First-principles data

Hf$_2$S in P6$_3$/mmc, (10$\bar{1}$0) surface, film 11.6 angstroms in thickness by DFT (PBEsol) -> calculated energy band gap 0.0 eV
GeSe$_2$ in I$\bar{4}$2d by HSE06@PBE -> calculated energy band gap 2.4 eV [experimental value: GeSe2 (amorphous): optical gap 2.1 eV (298 K)]
ZnSnBi2 in R3m, (11-20) surface, 6.9 Å film by r2SCAN meta-GGA -> calculated energy band gap 0.0 eV
PdNiGaAs in Pmn2$_1$, (100) surface, film 7.0 angstroms in thickness by r2SCAN+rVV10 -> calculated energy band gap 0.0 eV
MgTiO$_3$, (0001)-oriented slab, around 9 angstroms thick, outermost magnesium swapped out for tin by HSE03 -> calculated energy band gap 3.8 eV
HfZrO$_4$ in Pc by PBE0@PBE -> calculated energy band gap 6.7 eV
Hg$_3$SeTe$_2$ in P3m1, (11$\bar{2}$0) surface, film 6.8 angstroms in thickness by DFT (PBEsol) -> calculated energy band gap 0.7 eV
Pb$_3$S$_2$Se in C2/m, (100) surface, film 12.9 angstroms in thickness by PW91 -> calculated energy band gap 1.0 eV
Al$_3$PAs$_2$ in P3m1, (11$\bar{2}$0) surface, film 5.9 angstroms in thickness by HSE03 -> calculated energy band gap 0.7 eV
zinc-blende SiSn, (110) surface, H-terminated 6.4 Å slab by HSE06@PBE -> calculated energy band gap 2.0 eV
tetragonal BiOCl in P4/nmm by PBE+D4 -> calculated energy band gap 2.6 eV [experimental value: band gap 3.46 eV (298 K, indirect, optical absorption)]
ZnSe, (110)-oriented slab, slab thickness of about 8 Å by RPBE -> calculated energy band gap 2.2 eV
c-Si, (110) surface, H-terminated 5.8 Å slab by DFT (PBEsol) -> calculated energy band gap 1.4 eV [experimental value: bulk Si (cubic, Fd-3m): band gap 1.09 eV (300 K)]
Pb$_4$HfZr$_3$S$_{12}$ in Pm by HSE03 -> calculated energy band gap 1.5 eV
MgCdSSe in P3m1, (11$\bar{2}$0) surface, film 4.2 angstroms in thickness by HSE06@PBE -> calculated energy band gap 3.7 eV
In4TeSeS2 in Pm by HSE06@PBE -> calculated energy band gap 1.1 eV
NbZrS$_2$Te$_2$ in P2/m by DFT-LDA -> calculated energy band gap 0.0 eV
InGaAl2O6 in R3 by HSE06@PBE -> calculated energy band gap 4.5 eV
Ga$_3$AsBi$_2$ in Imm2, (010) surface, film 19.4 angstroms in thickness by DFT (PBEsol) -> calculated energy band gap 0.0 eV
Ga$_3$PAs$_2$ in Imm2 by HSE06@PBE -> calculated energy band gap 1.7 eV
InTeI in P2$_1$/c, 2D sheet, 2 monolayers by HSE06@PBE -> calculated energy band gap 2.6 eV
CdZnS$_2$ in P3m1, (11$\bar{2}$0) surface, film 7.9 angstroms in thickness by HSE06@PBE -> calculated energy band gap 3.1 eV
Ag$_3$NbTe$_3$S in R3m by DFT (PBE) -> calculated energy band gap 1.0 eV
P2-NaCoO$_2$ in P6$_3$/mmc, (11$\bar{2}$0) surface, film 4.4 angstroms in thickness by DFT (PBE) -> calculated energy band gap 0.0 eV